Computed values

According to r²SCAN, HfMnTi4 (space group C2/m, monoclinic) has an unscreened plasma energy of the conduction electrons of 2.75 eV, a minimum unscreened ħω_p over polarizations of 2.42 eV, a lowest plasmon excitation energy of 14.72 eV, a solar energy absorption of an opaque layer of 41 %, a fraction of daylight transmitted by a 10-nm-thick film of 16 % and an energy width ΔE of the hyperbolic window of 0.00 eV.

At the r²SCAN level, Pt9Sb2Zn (space group P4/mmm, tetragonal) shows an unscreened plasma energy of the conduction electrons of 2.33 eV, a minimum unscreened ħω_p over polarizations of 1.99 eV, a lowest plasmon excitation energy of 22.29 eV, a solar energy absorption of an opaque layer of 42 %, a fraction of daylight transmitted by a 10-nm-thick film of 10 % and an energy width ΔE of the hyperbolic window of 0.00 eV.